First-principles data

## LaN$_{2}$Sc (space group P3m1)
HSE06 results
calculated direct gap E$_{g}$,dir: 1.008 eV